Simulation summary

the reaction Mo(C6H6)(CO)* → Mo(CO)* + C6H6* on Mo(110) by harmonic transition-state theory on RPBE//rev-vdW-DF2 (remark: close to its periodic image, so may depend on the cell's size) → lg(k_fwd/s⁻¹) at 200 °C 6.0, lg(k_fwd/s⁻¹) at 300 °C 7.3, lg(k_fwd/s⁻¹) at 400 °C 8.2, log10 kb (s⁻¹ per site, unit coverages) at 300 °C 9.0